{"compound": "BGe4Ni12Te7(0001) surface", "space_group": "R3m, #160", "system": "slab: large", "method": "RPBE", "adsorption energy of atomic chlorine at the GGA-RPBE level [eV]": -0.94, "E_ads of OH (RPBE) [eV]": -1.30, "E_ads(Cl) − E_ads(OH) (RPBE) [eV]": 0.36}
{"compound": "ZnBe4Te5", "space_group": "R3m", "method": "HSE06 hybrid DFT", "theoretical direct band gap [eV]": 3.11, "theoretical band gap with SOC [eV]": 2.20}